Computed values

| compound | symmetry | functional | result |
|---|---|---|---|
| WReFeB6 | #62 | r²SCAN | gain of a spin spiral over the lowest collinear order 0.0 meV per magnetic atom; twist of the spin spiral 0 ° per nm; angle from collinear of the spiral's nearest spins that turn 0.00 ° |
| CoNi3Si8 | #221 | r²SCAN | net magnetic moment 0.00 μB/atom |